First-principles data

According to r²SCAN+rVV10, the reaction Ru(tmm)(CO)3 → Ru(tmm)(CO)2* + CO (Ru(tmm)(CO)3 = tricarbonyl(trimethylenemethane)ruthenium) at a full inhibitor layer of butanoic acid (bound by nPrCOOH + NH2* → C4H7O2* + NH3; 4.3 per nm²), less one molecule per cell, on a-Si₃N₄ with 4.3 NH₂/nm² and 4.3 NH/nm² (1.16 nm² periodic slab model) (remark: one patch of a glass that a learned potential made; the slab has a lower form) has an interatomic distance between the reacting ruthenium and nitrogen atoms at the transition state of 2.86 Å and an interatomic distance between the reacting ruthenium and carbon atoms at the transition state of 2.82 Å.

According to r²SCAN+rVV10, the reaction [C4H12NSi]* + Ru(tmm)(CO)3 → [C4H12NSi]Ru(tmm)(CO)2* + CO (Ru(tmm)(CO)3 = tricarbonyl(trimethylenemethane)ruthenium) at a full inhibitor layer of bis(dimethylamino)dimethylsilane (bound by SiMe2(NMe2)2 + H* → SiC4H12N* + C2H7N; 1.8 per nm²), less one molecule per cell, on amorphous Al₂O₃ with 7.2 OH/nm² (1.11 nm² periodic slab model) (remark: an unconfirmed saddle; one patch of a glass that a learned potential made; the slab has a lower form) has an interatomic distance between the reacting ruthenium and nitrogen atoms at the transition state of 2.95 Å and an interatomic distance between the reacting ruthenium and carbon atoms at the transition state of 2.61 Å.

According to r²SCAN+rVV10, the reaction [C7H18NO2Si]* + Ru(tmm)(CO)3 → [C7H18NO2Si]Ru(tmm)(CO)2* + CO (Ru(tmm)(CO)3 = tricarbonyl(trimethylenemethane)ruthenium) at a full inhibitor layer of (3-aminopropyl)triethoxysilane (bound by APTES + H* → SiC7H18NO2* + C2H6O; 1.4 per nm²) on amorphous SiO2 with 4.1 OH per nm² (1.45 nm² cell) (remark: an unconfirmed saddle; one patch of a glass that a learned potential made; other bonds change too; the slab has a lower form) has an interatomic distance between the reacting ruthenium and nitrogen atoms at the transition state of 2.87 Å and an interatomic distance between the reacting ruthenium and carbon atoms at the transition state of 2.48 Å.